## removal of one hydrogen atom from an isolated SbH₂Br molecule to leave SbHBr
B2GP-PLYP-D3(BJ)//ωB97X-D3(BJ) results
remark: not checked against measurements
bond dissociation energy at 0 K: 2.59 eV

## SiCl₃(SH) → SiCl₃ + SH (gas phase)
B2GP-PLYP-D3(BJ)//ωB97X-D3(BJ) results
remark: not checked against measurements
bond dissociation energy at 0 K: 3.74 eV

## the gas-phase dissociation Pt(PMe3) → Pt + PMe3
ωB97M-V//ωB97X-D3(BJ) results
remark: not checked against measurements; unsure, as CCSD(T) disagrees; includes a large, rough spin-orbit shift; a ground state's spin is unsure
bond dissociation energy at 0 K: 2.88 eV

## GaH₃(C₂H₄) → GaH₃ + C₂H₄ (gas phase)
r2SCAN-D4//ωB97X-D3(BJ) results
remark: not checked against measurements
bond dissociation energy at 0 K: 0.42 eV

## the gas-phase dissociation GaMe(PH3) → Ga(PH3) + CH3
r2SCAN-D4//ωB97X-D3(BJ) results
remark: not checked against measurements
bond dissociation energy at 0 K: 2.26 eV

## removal of one fluorine atom from an isolated CF₃CH₂CHF₂ molecule to leave CF₃CH₂CHF, parent molecule: 1,1,1,3,3-pentafluoropropane
PBE0-D3(BJ)//ωB97X-D3(BJ) results
remark: not checked against measurements
bond dissociation energy at 0 K: 4.94 eV

## the gas-phase dissociation BH2(CF3) → BH(CF3) + H
ωB97M-V//ωB97X-D3(BJ) results
remark: not checked against measurements
bond dissociation energy at 0 K: 4.61 eV

## removal of one hydrogen atom from an isolated TiHCl molecule to leave TiCl
ωB97M-V//ωB97X-D3(BJ) results
remark: not checked against measurements
bond dissociation energy at 0 K: 2.85 eV

## removal of one fluorine atom from an isolated SiF₂Br molecule to leave SiFBr
r2SCAN-D4//ωB97X-D3(BJ) results
remark: not checked against measurements
bond dissociation energy at 0 K: 4.86 eV

## gas-phase dissociation SiMe2(OH) → SiMe(OH) + CH3
B2GP-PLYP-D3(BJ)//ωB97X-D3(BJ) results
remark: not checked against measurements
bond dissociation energy at 0 K: 2.22 eV

## gas-phase dissociation MoCl3(PMe3)2 → MoCl2(PMe3)2 + Cl
PBE0-D3(BJ)//ωB97X-D3(BJ) results
remark: not checked against measurements; a ground state's spin is unsure
bond dissociation energy at 0 K: 3.65 eV

## removal of one bromine atom from an isolated CHClBr molecule to leave CHCl
B2GP-PLYP-D3(BJ)//ωB97X-D3(BJ) results
remark: not checked against measurements; a ground state's spin is unsure
bond dissociation energy at 0 K: 3.01 eV

## the gas-phase dissociation CHCl3 → CHCl2 + Cl
B2GP-PLYP-D3(BJ)//ωB97X-D3(BJ) results
remark: not checked against measurements
bond dissociation energy at 0 K: 3.05 eV

## removal of one oxygen atom from an isolated Ga(O)H molecule to leave GaH
r2SCAN-D4//ωB97X-D3(BJ) results
remark: not checked against measurements
bond dissociation energy at 0 K: 4.56 eV

## gas-phase dissociation ZrMeCl3 → ZrCl3 + CH3
CCSD(T)//ωB97X-D3(BJ) results
remark: not checked against measurements
bond dissociation energy at 0 K: 3.00 eV

## removal of one fluorine atom from an isolated CoH₂F molecule to leave CoH₂
B2GP-PLYP-D3(BJ)//ωB97X-D3(BJ) results
remark: not checked against measurements; a ground state's spin is unsure; a species has a lower, rearranged form
bond dissociation energy at 0 K: 3.35 eV

## CH₃CCl₃ → CCl₃ + CH₃ (gas phase), parent molecule: 1,1,1-trichloroethane
ωB97M-V//ωB97X-D3(BJ) results
remark: not checked against measurements
bond dissociation energy at 0 K: 3.68 eV

## the gas-phase dissociation SnF4(PMe3) → SnF4 + PMe3
r2SCAN-D4//ωB97X-D3(BJ) results
remark: not checked against measurements
bond dissociation energy at 0 K: 1.52 eV

## removal of one iodine atom from an isolated InH₂I molecule to leave InH₂
ωB97M-V//ωB97X-D3(BJ) results
remark: not checked against measurements
bond dissociation energy at 0 K: 3.00 eV

## MoBr(CO)₂ → MoBr(CO) + CO (gas phase)
CCSD(T)//ωB97X-D3(BJ) results
remark: not checked against measurements; a ground state's spin is unsure
bond dissociation energy at 0 K: 1.23 eV

## LaCl₃(NH₃) → LaCl₃ + NH₃ (gas phase)
ωB97M-V//ωB97X-D3(BJ) results
remark: not checked against measurements
bond dissociation energy at 0 K: 1.23 eV

## removal of one fluorine atom from an isolated CF₂ClBr molecule to leave CFClBr
CCSD(T)//ωB97X-D3(BJ) results
remark: not checked against measurements
bond dissociation energy at 0 K: 4.86 eV

## removal of one oxygen atom from an isolated TaO(OH)₃ molecule to leave Ta(OH)₃
ωB97M-V//ωB97X-D3(BJ) results
remark: not checked against measurements
bond dissociation energy at 0 K: 7.91 eV

## gas-phase dissociation Mg(NMe2)(OH) → Mg(NMe2) + OH
PBE0-D3(BJ)//ωB97X-D3(BJ) results
remark: not checked against measurements
bond dissociation energy at 0 K: 4.40 eV

## gas-phase dissociation GeMe3(NHMe) → GeMe3 + NHMe
PBE0-D3(BJ)//ωB97X-D3(BJ) results
remark: not checked against measurements
bond dissociation energy at 0 K: 3.34 eV

## gas-phase dissociation Ge(iPr)Cl3 → Ge(iPr)Cl2 + Cl
B2GP-PLYP-D3(BJ)//ωB97X-D3(BJ) results
remark: not checked against measurements
bond dissociation energy at 0 K: 4.00 eV

## the gas-phase dissociation CrO2HEt → Cr(O)HEt + O
CCSD(T)//ωB97X-D3(BJ) results
remark: not checked against measurements; some of this molecule's thresholds have a large triples correction
bond dissociation energy at 0 K: 5.79 eV

## gas-phase dissociation Nb(vinyl)Cl4 → NbCl4 + C2H3
ωB97M-V//ωB97X-D3(BJ) results
remark: not checked against measurements
bond dissociation energy at 0 K: 1.90 eV

## bond breaking in a free CrO molecule to give neutral Cr and O atoms
CCSD(T)//ωB97X-D3(BJ) results
remark: not checked against measurements; some of this molecule's thresholds have a large triples correction
bond dissociation energy at 0 K: 4.58 eV

## gas-phase dissociation TaF5(NCMe) → TaF4(NCMe) + F, NCMe: acetonitrile
PBE0-D3(BJ)//ωB97X-D3(BJ) results
remark: not checked against measurements
bond dissociation energy at 0 K: 6.07 eV

## removal of one chlorine atom from an isolated CoHCl₂ molecule to leave CoHCl
B2GP-PLYP-D3(BJ)//ωB97X-D3(BJ) results
remark: not checked against measurements; spin-contaminated
bond dissociation energy at 0 K: 2.36 eV

## removal of one chlorine atom from an isolated SO₂Cl molecule to leave SO₂
ωB97M-V//ωB97X-D3(BJ) results
remark: not checked against measurements
bond dissociation energy at 0 K: 0.42 eV